[LDA on r²SCAN+rVV10 geometries] substrate-free HfO₂ film 6 cation layers thick, cut parallel to the (1̄11) plane of the monoclinic P21/c crystal, clean surfaces, 2 Dy substituting for Hf and 1 O vacancy per 44 Å² cell, dopants in the central layers (remark: not checked against measurements): solution energy (taking up bixbyite Dy2O3 and giving off monoclinic HfO2) = 0.708 eV per Dy, magnitude of the change on doping in the vacuum-level step = 0.46 eV